Crystal & System & Method & Remark & Elastic stiffness C$_{11}$ [GPa] & Elastic stiffness C$_{12}$ [GPa] & Elastic stiffness C$_{13}$ [GPa] & Elastic stiffness C$_{33}$ [GPa] & Elastic stiffness C$_{44}$ [GPa] \\
\hline
wurtzite-type AlN with lithium substituted on 16.7% and phosphorus on 16.7% of the cation sites & stress-free, one quasi-random Al32Li8P8N48 cell, single domain & HSE06 & not checked against measurements & 302 & 97 & 89 & 255 & 97 \\
wurtzite AlN containing 33.3 at.% indium relative to total cations & (0001) film at -1% biaxial strain, one quasi-random Al32In16N48 cell, single domain & r²SCAN+rVV10 & not checked against measurements & 342 & 143 & 108 & 356 & 86 \\